With B1WC, we obtain for trigonal hafnium platinum sulfide (HfPtS4) (space group P-3m1, trigonal) a calculated largest energy gap near the Fermi level of 1.418 eV and a calculated energy separation between the highest filled and lowest empty states of 1.418 eV. With DFT-PBEsol, we obtain for the Ca_Mg defect in monoclinic magnesium manganese oxide (Mg2MnO3) (space group C2/m, monoclinic) (1 in 8) a net μ_spin per cell of 0.000 μB and a maximum local spin moment of 4.227 μB.